First-principles data

DFT (r2SCAN) predicts that Ag4Au8Ga (Pmm2) has a volume per atom of 18.4 Å^3/atom. DFT (r2SCAN) gives CaCuAu11 (C2/m) an electric field gradient V<sub>zz</sub> at Ca of 0.45 ×10²¹ V/m², a η<sub>Q</sub>(Ca) of 0.57, a Ca quadrupolar coupling constant C<sub>Q</sub> (absolute value) of 0.448 MHz, a highest Ca NQR frequency of 0.093 MHz, an electric field gradient V<sub>zz</sub> at Cu of 2.81 ×10²¹ V/m² and a η<sub>Q</sub>(Cu) of 0.90. DFT (r2SCAN) predicts that Yb<sub>5</sub>Ge<sub>4</sub> (Pnma) has an average volume of ytterbium atoms by Bader partitioning of 17.7 Å^3 and an average volume of germanium atoms by Bader partitioning of 31.7 Å^3. DFT (r2SCAN) predicts that Ti4ZnGe7 (I-4m2) has a plasma frequency of 2.60 eV, a Fermi velocity v<sub>F</sub> (rms) of 3.39 ×10⁵ m/s, a ρλ of 26.5 ×10⁻¹⁶ Ω m², a min. plasma freq. of 1.51 eV, a ħω_p (max) of 3.00 eV and a ρ<sub>0λ</sub> along the best axis of 20.3 ×10⁻¹⁶ Ω m². DFT (r2SCAN) predicts that orthorhombic Ba3ZnB5O10(PO4) (BZBP) (Pmn21) has a second-order elastic constant C<sub>11</sub> of 152 GPa, a second-order elastic constant C<sub>12</sub> of 47.5 GPa, a second-order elastic constant C<sub>13</sub> of 70.4 GPa, a second-order elastic constant C<sub>22</sub> of 142 GPa, a second-order elastic constant C<sub>23</sub> of 41.5 GPa and a second-order elastic constant C<sub>33</sub> of 121 GPa. DFT (r2SCAN) predicts that Mn6Co5Ga (Cmmm) has a mean atoms-in-molecules (AIM) charge on Mn of 0.44 e, a mean atoms-in-molecules (AIM) charge on Co of -0.45 e and a mean atoms-in-molecules (AIM) charge on Ga of -0.39 e. DFT (r2SCAN) gives Sn<sub>4</sub>Sr<sub>4</sub>O<sub>11</sub> (Pm) a minimum tin–oxygen bond distance d<sub>min</sub> of 2.02 Å and a minimum strontium–oxygen bond distance d<sub>min</sub> of 2.52 Å. DFT (r2SCAN) gives La2AgIrO6 (R-3) a theoretical density of 8.10 g/cm^3. DFT (r2SCAN) gives Ni<sub>9</sub>Ta<sub>2</sub>La (R-3m) a N(E<sub>F</sub>) including spin-orbit coupling of 0.67 per eV per atom and a cohesive energy E<sub>c</sub> including the spin-orbit interaction of 5.21 eV/atom. r²SCAN+U+rVV10 predicts that C3H7MnNO6 (Pna21) has a Néel point of 1.1 K, a T<sub>MFA</sub> of 1.8 K, a paramagnetic Curie temperature θ<sub>p</sub> of -2.0 K, an energy width of the spin-wave spectrum of 0.19 meV, a speed of the fastest magnons of 0.12 km s⁻¹ and a min. magnon speed of 0.05 km s⁻¹. DFT (r2SCAN) gives Pt<sub>2</sub>Pd<sub>6</sub>W (C2/m) a volume per atom of 14.9 Å^3/atom. r²SCAN shifted to the HSE06 gap gives MnCa<sub>5</sub>P<sub>4</sub> (Cm) a zero-frequency electronic refractive index of 2.70, an electronic part of the relative permittivity (ε<sub>el</sub>) of 7.29, an index of refraction at 589 nm of 3.17, a long-wavelength Δn of 0.035, a birefringence Δn at 589 nm of 0.127 and a direct absorption edge (α = 1 μm⁻¹) of 2.16 eV. DFT (r2SCAN) predicts that Sc2RuPdC (P4/mmm) has an occupation n_3d per Sc atom of 1.7, a mean energy of the filled scandium 3d states measured from the Fermi level of -2.36 eV, an occupation n_4d per Ru atom of 7.0, a mean energy of the filled ruthenium 4d states measured from the Fermi level of -2.64 eV, an occupation n_4d per Pd atom of 9.3 and a mean energy of the filled palladium 4d states measured from the Fermi level of -3.05 eV. DFT (r2SCAN) predicts that BiRuMg (P4/nmm) has an ε<sub>1</sub> at 633 nm of 4.2 and an imaginary permittivity ε″ at 633 nm of 15. DFT (r2SCAN) predicts that SnAl<sub>4</sub>Au<sub>3</sub>Ba<sub>2</sub> (P-4m2) has an ε<sub>2</sub> at 0.5 eV excluding the intraband (Drude) term of 77, an ε<sub>2</sub> at 0.75 eV excluding the intraband (Drude) term of 42, an ε<sub>2</sub> at 1 eV excluding the intraband (Drude) term of 31, an ε<sub>2</sub> at 1.25 eV excluding the intraband (Drude) term of 23, an ε<sub>2</sub> at 1.5 eV excluding the intraband (Drude) term of 21 and an ε<sub>2</sub> at 2 eV excluding the intraband (Drude) term of 17. DFT (r2SCAN) gives VAs (Cmcm) a modulus of rigidity of 79.3 GPa, a Young's modulus (Y) of 191 GPa, a Poisson coefficient of 0.21, a theoretical density of 6.39 g/cm^3, a bulk modulus B of 102 GPa and a universal anisotropy index A^U of 1.3. Experiment gives VAs (Pnma) a density of 6.28 g/cm³. DFT (r2SCAN) gives CsKSiF6 (P312) a volume per atom of 20.1 Å^3/atom. DFT (r2SCAN) gives L10 AlTi a second-order elastic constant C<sub>11</sub> of 207 GPa, a second-order elastic constant C<sub>12</sub> of 62.7 GPa, a second-order elastic constant C<sub>13</sub> of 81.4 GPa, a second-order elastic constant C<sub>33</sub> of 170 GPa, a second-order elastic constant C<sub>44</sub> of 123 GPa and a second-order elastic constant C<sub>66</sub> of 49.2 GPa. r²SCAN+rVV10 predicts that Zn<sub>2</sub>TlRbCl<sub>6</sub> (C2/c) has an electric field gradient V<sub>zz</sub> at Rb of -1.08 ×10²¹ V/m², a η<sub>Q</sub>(Rb) of 0.94, a Rb quadrupolar coupling constant C<sub>Q</sub> (absolute value) of 3.49 MHz, a highest Rb NQR frequency of 1.99 MHz, an electric field gradient V<sub>zz</sub> at Tl of -1.66 ×10²¹ V/m² and a η<sub>Q</sub>(Tl) of 0.88. DFT (r2SCAN) gives OsAlBa<sub>2</sub>O<sub>6</sub> (Fm-3m) a conduction-band density-of-states effective mass of 1.8 m_0, a conduction-band effective DOS at room temperature of 6.1e+19 per cm³, an E(next same-spin CB) − E(lowest CB) of 0.51 eV, a hole effective mass m<sub>h</sub>* of 2.0 m_0, a hole density-of-states effective mass of 3.1 m_0 and a hole effective density of states (Nv) at room temperature of 1.3e+20 per cm³. DFT (r2SCAN) gives Zr<sub>3</sub>HfO (Pm-3m) an electric field gradient V<sub>zz</sub> at Hf of 0.00 ×10²¹ V/m², an electric field gradient V<sub>zz</sub> at Zr of 0.58 ×10²¹ V/m², a η<sub>Q</sub>(Zr) of 0.00, a Zr quadrupolar coupling constant C<sub>Q</sub> (absolute value) of 2.49 MHz, a highest Zr NQR frequency of 0.746 MHz and an electric field gradient V<sub>zz</sub> at O of 0.00 ×10²¹ V/m². r²SCAN+rVV10 gives GdAgRb<sub>2</sub>Cl<sub>6</sub> (Fm-3m) a highest Cl NQR frequency of 4.57 MHz. DFT (r2SCAN) gives CuY<sub>4</sub>PSe<sub>2</sub> (P2/m) a plasma frequency of 2.61 eV, a Fermi velocity v<sub>F</sub> (rms) of 3.39 ×10⁵ m/s, a ρλ of 26.1 ×10⁻¹⁶ Ω m², a min. plasma freq. of 2.17 eV, a ħω_p (max) of 2.85 eV and a ρ<sub>0λ</sub> along the best axis of 22.3 ×10⁻¹⁶ Ω m². r²SCAN+U predicts that UK<sub>2</sub>RbBr<sub>6</sub> (R3) has a conduction-band density-of-states effective mass of 5.3 m_0, a conduction-band effective DOS at room temperature of 3.1e+20 per cm³, an E(next same-spin CB) − E(lowest CB) of 0.02 eV, an energy of the opposite-spin conduction band minimum above the CBM of 0.12 eV, a hole density-of-states effective mass of 36 m_0 and a hole effective density of states (Nv) at room temperature of 5.3e+21 per cm³. r²SCAN+rVV10 predicts that Cs2Sn2Se3 (P-1) has a hole band mass in a direction inclined at 7° to [100] of 0.42 m_0, a m<sub>h</sub> at 12° to [001] of 1.4 m_0 and a hole effective mass m<sub>h</sub>* at 5° from the b* axis of 3.7 m_0. DFT (r2SCAN) predicts that AgZnAlF6 (P-31c) has a theoretical VBM–CBM gap of 3.03 eV. DFT (r2SCAN) predicts that MnNi<sub>2</sub>Ge (P4/mmm) has an occupation n_3d per Ni atom of 8.9, a mean energy of the filled nickel 3d states measured from the Fermi level of -2.42 eV, an occupation n_3d per Mn atom of 5.6, a mean energy of the filled manganese 3d states measured from the Fermi level of -3.19 eV, an occupation n_4s per Ge atom of 1.5 and a mean energy of the filled germanium 4s states measured from the Fermi level of -9.88 eV. DFT (r2SCAN) gives InCu<sub>4</sub>Sc (F-43m) an ε<sub>2</sub> at 3 eV excluding the intraband (Drude) term of 12 and an ε<sub>2</sub> at 5 eV excluding the intraband (Drude) term of 9.1. hybrid DFT (HSE06) gives CeAg8Se6 (R-3) a theoretical E<sub>g</sub>^dir of 1.52 eV, a theoretical E<sub>g</sub>^SOC of 1.22 eV and a theoretical minimum direct band gap with spin-orbit coupling of 1.42 eV. r²SCAN+U+rVV10 shifted to the HSE06 gap predicts that PuNiCl<sub>6</sub> (C2/m) has a zero-frequency electronic refractive index of 1.97, an electronic part of the relative permittivity (ε<sub>el</sub>) of 3.87, an index of refraction at 589 nm of 2.06, a long-wavelength Δn of 0.154, a birefringence Δn at 589 nm of 0.222 and a direct absorption edge (α = 1 μm⁻¹) of 2.54 eV. DFT (r2SCAN) predicts that Sn<sub>3</sub>IrNi<sub>2</sub>Sc<sub>3</sub> (P-62m) has a DOS at E<sub>F</sub> of 0.41 per eV per atom. DFT (r2SCAN) predicts that Ga<sub>3</sub>Mn<sub>4</sub>V<sub>2</sub>C<sub>3</sub> (C2/c) has a resistivity–mean free path product along the worst axis of 54.7 ×10⁻¹⁶ Ω m².